DFT results

wurtzite-stannite Ag$_2$HgSnS$_4$ by r2SCAN+rVV10 => bulk-to-shear modulus ratio 4.81, longitudinal elastic wave velocity (v$_l$) 3.64 km/s, shear wave velocity 1.47 km/s, v$_m$ 1.66 km/s, Debye temp. 171 K, minimal lattice thermal conductivity (k$_{min}$) 0.44 W/m-K
C2H5N5 (P31) by r2SCAN+rVV10 => calculated bandgap energy 5.6 eV
Ni3Ir2 (R-3m) by r2SCAN => E$_{form}$ 0.0 eV per atom
PtGaF6 (P-1) by r2SCAN => hole mass m$_h$ at 2 degrees from [1$\bar{1}$1] 7.4 m0